{"formula": "(110)-oriented F6 K2 Na1 Rh1 surface", "sg": "Fm-3m", "case": "film 11.8 angstroms in thickness", "xc": "HISS", "electron affinity [eV]": 2.28}
{"formula": "Bi2 Se2 Te1", "case": "two-dimensional crystal", "xc": "rMGGAC", "remark": "doubtful", "electron affinity [eV]": 4.23}
{"formula": "(110)-oriented Bi3 Cu1 O6 surface", "sg": "P2/m", "case": "film 6.3 angstroms in thickness", "xc": "HSE06", "electron affinity [eV]": 3.92}
{"formula": "sodium chromate (Na2CrO4)", "sg": "I-42m", "case": "(100)-oriented surface, film 11.0 angstroms in thickness", "xc": "WC", "electron affinity [eV]": 3.51}
{"formula": "(010)-oriented Al4 Ga1 P2 Sb3 surface", "sg": "Cm", "case": "film 4.2 angstroms in thickness", "xc": "HSE03", "electron affinity [eV]": 3.57}
{"formula": "InB4Sb5", "sg": "Imm2", "case": "(100) surface, 3.7 Å film", "xc": "r2SCAN", "electron affinity [eV]": 3.95}
{"formula": "vanadium pentoxide (V2O5)", "sg": "C2/m", "case": "two-dimensional crystal, number of layers: 1", "xc": "HSE06+D3", "electron affinity [eV]": 6.21, "experimental value": "V2O5 (Pmmn): electron affinity = 6.46 eV"}
{"formula": "(100)-oriented Cs1 Li1 Pb1 Se2 surface", "sg": "C2/m", "case": "film 7.6 angstroms in thickness", "xc": "HSE03+SOC", "electron affinity [eV]": 2.53}